{"formula": "stannite Cu2HgGeS4", "sg": "I-42m", "case": "+1% biaxial strain in the (110) plane", "xc": "DFT (r2SCAN)", "energy relative to the unstrained cell [meV/atom]": 1.659, "mean in-plane stress, positive in tension [GPa]": 1.325}
{"formula": "anatase TiO2", "sg": "I41/amd", "case": "+1% uniaxial strain along [110]", "xc": "DFT (PBEsol)", "energy relative to the unstrained cell [meV/atom]": 0.587, "uniaxial stress, positive in tension [GPa]": 1.704}